DFT results

NaLi2C3 [No. 44]
functional: DFT (PBEsol)
polycrystalline longitudinal elastic wave velocity vl: 6.051 km/s
transverse elastic wave velocity in the polycrystal: 3.296 km/s
elastic Debye temperature θD: 451.1 K

Na3LiC2O6 [No. 8]
functional: DFT (PBEsol)
CBM effective mass: 0.67 m₀

SrN2 [I4/mmm], neutral H interstitial, 24-atom cell, N-rich
functional: DFT (r2SCAN)
energy of formation: 0.72 eV

rutile osmium dioxide
functional: DFT-LDA
remark: doubtful: it includes the strain energy of another functional's geometry
E_f: -1.29 eV atom⁻¹
observed: formation enthalpy -70.4 kcal/mol (298 K)